Computed values

## 2H-MoS2 (space group P63/mmc), F on S's site next to O on S's site, 2H polytype, at the measured lattice, charge 0, Cs symmetry
RPBE results
average O–Mo bond length over 3 bonds to the defect O: 2.051 Å
average F–Mo bond length over 2 bonds to the defect F: 2.176 Å